DFT results

NiCl2(10-14) slab, ligand transfer Cl* + SiI(CH3)3 → I* + SiCl(CH3)3, which hands I to a top Ni atom (originally bonded to 5 Cl), 1.44 nm² cell
functional: r²SCAN+rVV10
net Bader charge on the reacting Ni atom at the saddle point: 1.03 e
net Bader charge on the reacting Cl atom at the saddle point: -0.62 e
net Bader charge on the reacting Si atom at the saddle point: 2.73 e
net Bader charge on the reacting I atom at the saddle point: -0.46 e